{"formula": "Cu1 Li5 O4", "sg": "P-1", "case": "(100) facet, 6.6 Å thin film", "xc": "HISS", "calculated band gap [eV]": 3.63}
{"formula": "zirconia", "case": "thin film exposing the (110) face, thickness: approx. 7 Å", "xc": "HSE06@PBE", "calculated band gap [eV]": 5.21}
{"formula": "Al2 In2 Se3 Te1", "sg": "Pm", "xc": "HSE06+D3(BJ)", "calculated band gap [eV]": 1.49}
{"formula": "ZnCd4S5", "sg": "I-4", "xc": "PBEsol", "calculated band gap [eV]": 1.16}
{"formula": "Ge1 Pd5 Pt1 Si2", "sg": "Amm2", "case": "(010) facet, 11.2 Å thin film", "xc": "HSE06", "calculated band gap [eV]": 0.00}
{"formula": "B1 C1 Na1", "sg": "P6_3/mmc", "case": "(11-20) facet, 7.0 Å thin film", "xc": "HSE06", "calculated band gap [eV]": 1.75}
{"formula": "Al1 Ga1 S4 Sr1", "sg": "I222", "xc": "HSE06", "calculated band gap [eV]": 4.50}
{"formula": "PbTe2", "sg": "Pa-3", "case": "(001) surface, 15.3 Å film", "xc": "r²SCAN+rVV10", "calculated band gap [eV]": 0.69}
{"formula": "K1 P2 Rb1 Zn2", "sg": "P-3m1", "case": "(11-20) facet, 4.0 Å thin film", "xc": "r²SCAN", "calculated band gap [eV]": 1.79}
{"formula": "Nb1 Ta1 W2", "sg": "P4/mmm", "case": "(110) facet, 4.5 Å thin film", "xc": "HSE06", "calculated band gap [eV]": 0.00}
{"formula": "Co4 Ni5", "sg": "I4/mmm", "case": "(100) facet, 7.4 Å thin film", "xc": "r²SCAN", "calculated band gap [eV]": 0.00}
{"formula": "lanthanum lutetium oxide", "sg": "R-3", "case": "(10-11) facet, 9.6 Å thin film", "xc": "PBEsol", "calculated band gap [eV]": 2.74, "observed": "bulk LaLuO3 (perovskite, Pnma): optical gap = 5.6 eV"}
{"formula": "Cd2 Mg1 S5 Zn2", "sg": "Imm2", "case": "(100) facet, 7.9 Å thin film", "xc": "HISS+SOC", "calculated band gap [eV]": 3.48}
{"formula": "Fe1 O12 Sc4 V3", "sg": "P-1", "xc": "HSE06", "remark": "doubtful", "calculated band gap [eV]": 1.55}
{"formula": "C1 Cs1 N4 O2", "sg": "P-1", "xc": "HSE12", "calculated band gap [eV]": 3.01}
{"formula": "Cr1 Mo2 N4 Ru1", "sg": "P3m1", "case": "(11-20) facet, 4.2 Å thin film", "xc": "HSE06", "calculated band gap [eV]": 0.00}